Computed values

At the hybrid DFT (HSE06) level, Fe2CoMn3 intermetallic in P2/m (under 12 GPa pressure) shows a density of states within about 0.4 eV of the Fermi level of 0.462 states/eV per atom and a largest spin moment on one atom of 3.328 μB. At the DFT (PBEsol) level, Ag8CuSn3 in P3m1 (remark: doubtful) shows a density of states within about 0.4 eV of the Fermi level of 0.357 states/eV per atom.